First-principles data

formula	space group	method	remark	formation enthalpy [eV/atom]
CrTa4NbB6	P2/m, No. 10	MS1	doubtful: it includes the strain energy of another functional's geometry	-0.39